Simulation summary

We ran r²SCAN on Na2BaNb2O7 [I4/mmm] and found that its electron band mass is 0.46 m_0.